Simulation summary

Compound, Space group, System, Functional, Remark, Formation energy [eV]
B₂NP, No. 8, "neutral nitrogen self-interstitial (Nᵢ), vs. pure elements, 36 atoms/cell", DFT-r2SCAN, doubtful: it includes the strain energy of another functional's geometry, 2.9
WTi₃C₄, No. 166, "neutral vacant tungsten site (Va_W), vs. pure elements, 32 atoms/cell", PET-MAD-S 1.6 (machine-learned potential), -, 3.5
K₄Li₂AsP, No. 38, "neutral vacant lithium site (Va_Li), biaxially strained by -3% in the (001) plane (ordered-cell indices), supercell of 32 atoms, chemical potentials of the pure elements", PET-OMat-S (machine-learned potential), -, 1.4
ordered Mg₀.₂₅Zn₀.₇₅O, No. 156, "neutral vacant oxygen site (Va_O) (site 3 of 4), vs. pure elements, 32 atoms/cell", PBE+D3(BJ), doubtful: it includes the strain energy of another functional's geometry, 5.4
Ga3Ge2, R-3m, "neutral Ga vacancy (next to 6 Ga and 6 Ge), 35-atom cell, Ga-rich", DFT-PBE, -, 0.1
SnGeSi₄N₈, No. 6, "neutral vacant nitrogen site (Va_N) (site 6 of 8), vs. pure elements, 28 atoms/cell", SevenNet-0 (machine-learned potential), -, 4.8
TaW₃Si₈, No. 69, "neutral vacant silicon site (Va_Si) (next to 5 Si, 2 Ta and 3 W), vs. pure elements, 24 atoms/cell", DFT-PBE, -, 2.6
chalcopyrite CuInSe₂, No. 122, "neutral copper on the selenium site (Cu_Se), vs. pure elements, 32 atoms/cell", DFT-PBEsol, -, 2.9